DFT results

* Cu2Al5 (R-3m, No. 166), neutral vacant Al site (next to 9 Al and 3 Cu), 49-atom supercell: DFT (r2SCAN) mean outward relaxation of the nearest neighbours around the defect -0.026 angstrom, maximum host-atom displacement Δr_max 0.056 angstrom
* Ga4BP4Sb (11-20) surface (R3m, No. 160), film thickness 7.6 Å: HISS computed direct band gap 1.445 eV
* Ti7Ni3 (P63mc, No. 186): EAM (force field) mean atomic volume 16.0 Å^3/atom
* Pd5AgZn4 (P4/mmm, No. 123): DFT (PBEsol) lowest ω_opt(Γ) (< 0 if imaginary) 54.88 1/cm
* LaPdSi (Fdd2): DFT (r2SCAN) lattice parameter a 6.042 angstrom, cell parameter along the b axis 6.045 angstrom, lattice constant c 14.72 angstrom, D_calc 6.756 g/cc, mean distance to the closest neighbouring atom 2.710 angstrom, average nearest-neighbor distance around Pd (CN = 3) 2.460 angstrom
* Rh5Sn (Cmmm, No. 65), neutral vacant Rh site (site 3 of 3), supercell of 36 atoms, under rhodium-rich conditions: DFT (PBEsol) defect formation enthalpy ΔHf 1.80 eV
* Ti2Pt3Zn2 (0001) surface (R-3m, No. 166), film thickness 6.6 Å: DFT-LDA (remark: doubtful: it includes the strain energy of another functional's geometry) surface energy σ 1.17 J m⁻²
* Cs3H2Br (P-3m1, No. 164), Ba atom occupying a Cs lattice site (next to 6 H), 1 in every 12 substituted: DFT (PBEsol) energy of substitution 0.31 eV
* Sn6Ge14As (P1, No. 1), distant pair: hybrid DFT (HSE06) near-Fermi-level density of states (DOS, window half-width ≈ 0.4 eV) 0.177 states/eV per atom
* IrNiSi (P4/nmm), (001) surface, 11.9 Å film: DFT (r2SCAN) vacuum work function 5.21 eV
* Sc3PdAg3O8 (C2/m), Cd substituting for Ag (site 2 of 2), 1 in 6: DFT (r2SCAN) (remark: doubtful: the cells may differ in a second way, such as a distortion that only some of them made, so their differences needn't come from the stated change) mean dopant–neighbour distance over the 2 closest atoms 2.342 angstrom, change in cell volume per atom -4.682 %
* UNi2As2 (100) surface (P4/nmm, No. 129), film thickness 4.1 Å: PBEsol+SOC (remark: doubtful) computed bandgap energy 0.00 eV
* SrLa2Ni9 (R-3m), neutral Ni vacancy (site 2 of 3), 36-atom cell, from the pure elements: MACE-MPA-0 (machine-learned potential) defect formation enthalpy ΔHf 0.43 eV
* Ti5Ge3 (P63/mcm), Au substituting for Ti (15-fold site), 1 in 20: vdW-DF-cx near-Fermi-level density of states (DOS, window half-width ≈ 0.4 eV) 0.740 states/eV per atom
* In4NP3, thin (11-20)-oriented layer, ca. 10 Å thick, outermost phosphorus exchanged for arsenic: HISS ionization energy 5.67 eV
* AuCuF6 (P21/c, No. 14): SevenNet-0 (machine-learned potential) bulk modulus K 27 GPa